Q: What does G0W0@r2SCAN (with r2SCAN's spin-orbit coupling added) give for Cs2NaLuI6 (Fm-3m)?
A: The theoretical minimum direct band gap (G0W0+SOC) is 5.52 eV and the lowest direct bandgap relative to the fundamental bandgap (one-shot GW with spin-orbit interaction) is 0.00 eV.

Task: estimate the G0W0@r2SCAN (with r2SCAN's spin-orbit coupling added) result for NaAuF4 (I4/mcm).
Answer: theoretical minimum direct band gap (G0W0+SOC) 6.28 eV and lowest direct bandgap relative to the fundamental bandgap (one-shot GW with spin-orbit interaction) 0.00 eV

Task: estimate the G0W0@r2SCAN (with r2SCAN's spin-orbit coupling added) result for BaHAt (P4/nmm).
Answer: theoretical minimum direct band gap (G0W0+SOC) 3.83 eV and lowest direct bandgap relative to the fundamental bandgap (one-shot GW with spin-orbit interaction) 0.00 eV

Task: estimate the G0W0@r2SCAN (with r2SCAN's spin-orbit coupling added) result for NaLuHf2O6 (Pmc21).
Answer: theoretical minimum direct band gap (G0W0+SOC) 7.23 eV and lowest direct bandgap relative to the fundamental bandgap (one-shot GW with spin-orbit interaction) 0.11 eV

Q: What does G0W0@r2SCAN (with r2SCAN's spin-orbit coupling added) give for RbAuCl4 (C2/c)?
A: The theoretical minimum direct band gap (G0W0+SOC) is 4.41 eV and the lowest direct bandgap relative to the fundamental bandgap (one-shot GW with spin-orbit interaction) is 0.03 eV.

Task: estimate the G0W0@r2SCAN (with r2SCAN's spin-orbit coupling added) result for wolframite-type ZnWO4.
Answer: theoretical minimum direct band gap (G0W0+SOC) 4.49 eV and lowest direct bandgap relative to the fundamental bandgap (one-shot GW with spin-orbit interaction) 0.00 eV

Task: estimate the G0W0@r2SCAN (with r2SCAN's spin-orbit coupling added) result for SrPbLu2O6 (R3).
Answer: theoretical minimum direct band gap (G0W0+SOC) 3.95 eV and lowest direct bandgap relative to the fundamental bandgap (one-shot GW with spin-orbit interaction) 0.16 eV

Q: What does G0W0@r2SCAN (with r2SCAN's spin-orbit coupling added) give for Lu2Te5O13 (P-1)?
A: The theoretical minimum direct band gap (G0W0+SOC) is 4.95 eV and the lowest direct bandgap relative to the fundamental bandgap (one-shot GW with spin-orbit interaction) is 0.12 eV.

Q: What does G0W0@r2SCAN give for KNaAl2H8 (R-3)?
A: The theoretical minimum direct band gap (G0W0+SOC) is 8.30 eV and the lowest direct bandgap relative to the fundamental bandgap (one-shot GW with spin-orbit interaction) is 0.16 eV.

Task: estimate the G0W0@r2SCAN (with r2SCAN's spin-orbit coupling added) result for TlCd(NO2)3 (Cm).
Answer: theoretical minimum direct band gap (G0W0+SOC) 5.19 eV and lowest direct bandgap relative to the fundamental bandgap (one-shot GW with spin-orbit interaction) 0.00 eV

Task: estimate the G0W0@r2SCAN (with r2SCAN's spin-orbit coupling added) result for NaLu2TaO6 (R3).
Answer: theoretical minimum direct band gap (G0W0+SOC) 6.77 eV and lowest direct bandgap relative to the fundamental bandgap (one-shot GW with spin-orbit interaction) 0.01 eV

Task: estimate the G0W0@r2SCAN (with r2SCAN's spin-orbit coupling added) result for elpasolite Rb2KScF6 (Fm-3m).
Answer: theoretical minimum direct band gap (G0W0+SOC) 10.96 eV and lowest direct bandgap relative to the fundamental bandgap (one-shot GW with spin-orbit interaction) 0.00 eV

Q: What does G0W0@r2SCAN (with r2SCAN's spin-orbit coupling added) give for NaSbSe2 (C2/c)?
A: The theoretical minimum direct band gap (G0W0+SOC) is 1.15 eV and the lowest direct bandgap relative to the fundamental bandgap (one-shot GW with spin-orbit interaction) is 0.03 eV.

Task: estimate the G0W0@r2SCAN (with r2SCAN's spin-orbit coupling added) result for CsLi3Hg2S4 (P3m1).
Answer: theoretical minimum direct band gap (G0W0+SOC) 2.07 eV and lowest direct bandgap relative to the fundamental bandgap (one-shot GW with spin-orbit interaction) 0.00 eV

Q: What does G0W0@r2SCAN (with r2SCAN's spin-orbit coupling added) give for RbBiF6 (Fm-3m)?
A: The theoretical minimum direct band gap (G0W0+SOC) is 8.57 eV and the lowest direct bandgap relative to the fundamental bandgap (one-shot GW with spin-orbit interaction) is 0.00 eV.

Task: estimate the G0W0@r2SCAN (with r2SCAN's spin-orbit coupling added) result for KAuF4 (Pm-3m).
Answer: theoretical minimum direct band gap (G0W0+SOC) 7.60 eV and lowest direct bandgap relative to the fundamental bandgap (one-shot GW with spin-orbit interaction) 0.00 eV